Calculated properties

[PBEsol] Pb3Zn3S2Se4 [P4mm] (remark: doubtful: it includes the strain energy of another functional's geometry): formation energy = -0.37 eV per atom
[revPBE] BaSr₂Co₃O₆ [#5]: formation energy = -1.56 eV per atom
[rev-vdW-DF2] PbSn3O4 [Cm]: formation energy = -1.31 eV per atom
[PBE+D3(BJ)] Zn₂SSe [#31]: formation energy = -0.75 eV per atom